With harmonic transition-state theory on rev-vdW-DF2, we obtain for the reaction HBr* + O* → OH* + Br* on Si-terminated hexagonal MoSi2(10-11) (remark: this method missed its lab check on barriers; the surface itself rearranges) a log10 of the backward rate constant in site⁻¹ s⁻¹ at 300 °C and unit coverages of 1.9. With harmonic transition-state theory on r²SCAN+rVV10//rev-vdW-DF2, we obtain for the reaction Mo(N(CH3)2)2* + H* → Mo(N(CH3)2)* + HN(CH3)2* on Mo(111) (remark: the same calculation in rev-vdW-DF2 missed its lab check on barriers) a log10 of the backward rate constant in site⁻¹ s⁻¹ at 300 °C and unit coverages of 7.6. Calculations on SiI₃N(CH₃)₂* dissociation to N(CH₃)₂* and SiI₃* on the silicon-terminated (021) surface of C49-phase TiSi₂ (a < c < b setting) with harmonic transition-state theory on rev-vdW-DF2 (remark: this method missed its lab check on barriers; the surface itself rearranges; an adsorbate has partly split; only an estimate, as no saddle converged) yield a log10 of the backward rate constant in site⁻¹ s⁻¹ at 300 °C and unit coverages of -8.2. With harmonic transition-state theory on RPBE//rev-vdW-DF2, we obtain for the reaction CH2CH2I* + O* → CH2ICH* + OH* on Ru(0001) (remark: only an estimate, as no saddle converged; a reactant or product has no intact minimum) a log10 of the backward rate constant in site⁻¹ s⁻¹ at 300 °C and unit coverages of 9.8.